Simulation summary

Within r²SCAN+rVV10, a surface O atom (bonded to 2 Hf, and to Al of the adsorbate; 0.2 Å below the adsorbate-free surface's top heavy atom) beside intact adsorbed AlCl3 on hydroxylated monoclinic HfO2(001), with 7.6 bridging OH per nm² (coverage 0.95 per nm²) (remark: at best metastable, as a reacted form is lower) is found to have a bond length O-Hf of 2.10 Å and a bond length O-Al (to the adsorbate) of 1.76 Å.